DFT results

Calculations on the protonolysis reaction RhCl(PF₃)₂ + HN(CH₃)₂ → Rh(N(CH₃)₂)(PF₃)₂ + HCl in the gas phase with r2SCAN-D4//ωB97X-D3(BJ) (remark: the same calculation in ωB97M-V missed its lab check on transition metals' reaction enthalpies) yield a ΔrH(298 K) of 51.2 kJ/mol. With r2SCAN on HSE06 geometries, we obtain for a hydrogen interstitial neighboring a silicon dopant on an yttrium site (Hᵢ–Si(Y)) in cubic yttrium sesquioxide (Ia-3) (charge +1, spin 1/2, on the Y site with 6 O at a mean 2.28 Å, about C1 symmetry, nucleus: O with 1 Si at 1.67 Å and 3 Y at 2.36 to 2.54 Å, 1.67 Å from the atom with the most spin) (remark: this charge is never the stable one; in a test radical the isotropic part was over 25% off the all-electron value) an isotropic ¹⁷O hyperfine constant A_iso of -55.3 MHz and an anisotropic ¹⁷O hyperfine coupling constant b (A∥ = a + 2b) of -10.6 MHz. Calculations on Na/1T-ZrS₂ monolayer (single adatom) with transition-state theory on rev-vdW-DF2 with r2SCAN+rVV10's prefactor (remark: the same calculation in r2SCAN+rVV10 missed its lab check on barriers; only a scale, as the barrier is under 3 kT) yield a site-to-site jump frequency per path along the easiest direction at 250 °C of 1.7e+11 s⁻¹ and a site-to-site jump frequency per path along the easiest direction at 400 °C of 3.2e+11 s⁻¹. Calculations on SiH₂I₂ adsorbed on Si-terminated TaSi₂(10-12) precovered with 15.7 F per nm² (slab area 1.53 × 10⁻¹⁴ cm² per cell) with rev-vdW-DF2 (remark: this method missed its lab check on clean surfaces; the surface itself rearranges; it may split as it lands; the layer has a lower arrangement that the search missed; the search may have missed a lower arrangement of the layer; may include a further rebuilding of the surface) yield an Ead (negative = bound) of -0.52 eV. With optB88-vdW//rev-vdW-DF2, we obtain for the reaction Ru(hfac)2(CO)2* → Ru(hfac)2(CO)* + CO* on Ru(0001) precovered with 23.9 B per nm² (1.59 nm² cell, hfac: hexafluoroacetylacetonate) (remark: the same calculation in rev-vdW-DF2 missed its lab check on clean surfaces' barriers; the barrier may be too high, as the path starts above the reactants' lowest state; the search may have missed a lower arrangement of the layer) an activation energy from the adsorbed reactant of 1.41 eV, an apparent activation barrier, referenced to the gas-phase reactant of 0.04 eV and a transition-state destabilisation relative to the clean surface, both energies referenced to the gas (positive = less stable) of 3.14 eV. With r2SCAN+rVV10, we obtain for the etch step (*N)2(*NH)SiF + HCl(g) → (*N)(*NH)SiClF + *NH (HCl breaking the Si-N back bond (to *N)) on β-Si₃N₄(0001) surface with 6.0 NH₂ and 6.0 NH groups per nm² (periodic surface cell, 1.50 nm² in area) (remark: the saddle covers only a later part of the step) a zero-point correction to the activation barrier from the adsorbed state of -0.03 eV and a ZPE correction to the transition-state energy (vs. separated reactants) of 0.12 eV. With transition-state theory on RPBE with r2SCAN+rVV10's prefactor, we obtain for a single Co adatom at a type-A step edge (square microfacet) of Au(111) (remark: the same calculation in r2SCAN+rVV10 missed its lab check on barriers; only a scale, as the barrier is under 3 kT) a k_terrace per path for hopping (T = 250 °C) of 1.3e+11 s⁻¹ and a k_terrace per path for hopping (T = 400 °C) of 2.4e+11 s⁻¹. With RPBE, we obtain for a single Co adatom at an A step (with a square microfacet) of Pd(111) (remark: the adatom is metastable, as it's lower once it enters or rearranges the surface; the slab's magnetism may be an artefact) a step-foot site energy referenced to the terrace of -0.833 eV. With DFT-r2SCAN, we obtain for a Zn atom (bonded to 4 O; 2.70 Å from the defect) at interstitial H (charge -1; as a hydroxyl; nearest metals Zn at 2.3 Å, Zn at 2.5 Å, Zn at 2.7 Å, In at 2.7 Å and In at 2.7 Å) in amorphous In-Zn oxide (In:Zn = 1:3) (remark: such values missed their lab check; a learned potential made the glass; it may ionize in a larger cell; metals trap two of the electrons, and in HSE06 such forms are almost never as stable as charge +1) a ⁶⁷Zn quadrupolar coupling constant C_Q of 23.6 MHz and an EFG asymmetry parameter η of 0.71. With r2SCAN on HSE06 geometries, we obtain for N on O's site next to Y on La's site in hexagonal La2O3 (P-3m1) (charge 0, spin 1/2, on the O site with 6 La at a mean 2.73 Å, about Cs symmetry, nucleus: O with 4 La at 2.37 to 2.45 Å, 3.16 Å from the atom with the most spin) (remark: in a test radical the isotropic part was over 25% off the all-electron value) an isotropic ¹⁷O hyperfine constant A_iso of -1.87 MHz and an anisotropic ¹⁷O hyperfine coupling constant b (A∥ = a + 2b) of -1.87 MHz. With ωB97M-V//ωB97X-D3(BJ), we obtain for the protonolysis reaction B(CH₃)₂(NH₂)(g) + NH₃(g) → B(CH₃)(NH₂)₂(g) + CH₄(g) (remark: this method missed its lab check on activation energies) an enthalpic barrier at 298 K from infinitely separated reactants along the singlet reaction path of 166.8 kJ/mol. With HSE06 on r2SCAN geometries, we obtain for Zn2SnO4 (P4122) with F on 6.25% of the O sites (3.1×10²¹ cm⁻³) (periodic array of neutral dopants, site beside 3 Zn and 1 Sn, at the undoped r2SCAN lattice, site symmetry 1, no spin-orbit coupling) (remark: not checked against measurements; another form is close in energy, and other methods may prefer it) an EF − EC (undoped host with the same number of electrons in jellium) of 2.056 eV.